First-principles data

rev-vdW-DF2 predicts that the reaction Al(dmap)(CH3)2* → Al(CH3)2* + dmap* on Al-terminated θ-CuAl2(001) (dmap: 1-dimethylamino-2-propoxide) has a transition-state Al–O bond length for the bond being broken of 2.88 angstrom, an imaginary frequency of the transition state (magnitude, rigid slab) of 97 cm⁻¹, a transition-state net Bader charge of the adsorbate of -0.77 e and a zero-point energy correction to the forward activation energy of -0.02 eV.